orthorhombic Zn4SSe2Te (Pmm2), ε_[100] = -2%, uniaxial | Stillinger-Weber (force field) | strain energy per atom 3.024 meV/atom | axial stress under uniaxial loading (tensile positive) -2.018 GPa
AgIn (P-6m2), -1% biaxial strain in the (11-20) plane | PBE (remark: doubtful) | strain energy per atom 0.784 meV/atom
trigonal La5YO9 (P3m1), (11-20) in-plane biaxial strain of +0.75% | PBE | strain energy per atom 0.743 meV/atom | half-trace of the in-plane stress tensor (compression negative) 1.039 GPa
hexagonal Ba6GeN2Te (P-6m2), (0001) in-plane biaxial strain of +0.5% | PBE | strain energy per atom 0.289 meV/atom | half-trace of the in-plane stress tensor (compression negative) 0.302 GPa
rhombohedral MoAsF (R3m), ε_[1-100] = +2.25%, uniaxial | LDA | strain energy per atom 4.589 meV/atom | axial stress under uniaxial loading (tensile positive) 4.216 GPa
RbKCl2 (P4/mmm), +1.5% uniaxial strain along [100], other dimensions held | r²SCAN | strain energy per atom 0.683 meV/atom | axial stress under uniaxial loading (tensile positive) 0.423 GPa
gamma-TaNO, (001) in-plane biaxial strain of +1% | PBEsol | strain energy per atom 3.907 meV/atom | half-trace of the in-plane stress tensor (compression negative) 4.782 GPa
triclinic V2O5 (P-1), (100) in-plane biaxial strain of +1% | PET-MAD-S 1.6+D3(BJ) (machine-learned potential) | strain energy per atom 2.005 meV/atom | half-trace of the in-plane stress tensor (compression negative) 2.449 GPa
rhombohedral V2O3, (0001) in-plane biaxial strain of -0.75% | SevenNet-0 (machine-learned potential) (remark: doubtful: it relaxed to a cell whose proportions differ from the given one's by over 8%) | strain energy per atom 0.762 meV/atom | half-trace of the in-plane stress tensor (compression negative) -1.467 GPa
trigonal BaAlSiH (P3m1), (10-10) in-plane biaxial strain of +3% | PBEsol | strain energy per atom 10.83 meV/atom | half-trace of the in-plane stress tensor (compression negative) 2.847 GPa
monoclinic Si3Ge5 (Cm), (001) biaxial strain, ε_∥ = +1.5%, ε_⊥ = 0 | PET-OMat-S (machine-learned potential) | strain energy per atom 5.118 meV/atom | half-trace of the in-plane stress tensor (compression negative) 2.340 GPa
rhombohedral Zn2Cd2SeTe3 (R3m), (0001) in-plane biaxial strain of -1.2% | PBE | strain energy per atom 2.451 meV/atom | half-trace of the in-plane stress tensor (compression negative) -0.970 GPa
tetragonal CSi5N8 (I-4), -1.5% [001] uniaxial strain, lateral dimensions fixed | PET-OMat-S (machine-learned potential) | strain energy per atom 2.754 meV/atom | axial stress under uniaxial loading (tensile positive) -6.527 GPa
HgCdSTe (R3m), +0.75% biaxial strain in the (10-10) plane | PBEsol | strain energy per atom 0.506 meV/atom | half-trace of the in-plane stress tensor (compression negative) 0.470 GPa
GaBN2 (P3m1), -0.8% biaxial strain in the (0001) plane | r²SCAN | strain energy per atom 2.132 meV/atom | half-trace of the in-plane stress tensor (compression negative) -4.504 GPa
Ge2CO2, 2D sheet, in-plane strain: -3%, biaxial | PET-MAD-S 1.6 (machine-learned potential) | strain energy per atom 20.82 meV/atom | average in-plane stress σ_2D (+ tensile, − compressive) -6.149 N/m